Crystal  Space group  Functional  Result
Pd2CuAg5  Pbam  r²SCAN  absorption cross section per unit volume of a small sphere in water from 400 to 700 nm 25 μm²/μm³; absorption cross section per unit volume of a small sphere in water from 700 to 1350 nm 5.3 μm²/μm³
Ni2(OH)3Cl  R-3m  HSE06  largest sphere-integrated Ni moment magnitude 1.73 μ_B